We ran DD-PBE0 on HSE06 geometries on Na on Mg's site next to a vacancy of Mg in MgO (space group Fm-3m) (charge 0, spin 3/2, about Cs symmetry, nucleus: Na with 6 O at 2.21 to 2.25 Å, part of the defect, 2.25 Å from the atom with the most spin) (remark: the isotropic part lacks core polarization) and found that its ²³Na Fermi contact term is -1.92 MHz and its axial component (A∥ − A_iso)/2 of the sodium-23 hyperfine tensor is -0.57 MHz.
When cubic BN (F-43m) with Sn on 1.56% of the B sites (1.3×10²¹ cm⁻³) (periodic array of neutral dopants, at the undoped r2SCAN lattice) is calculated with r²SCAN (remark: not checked against measurements), the SOC correction to EF − EC in a rigid-band model of the pristine host at equal electron density is 0.000 eV.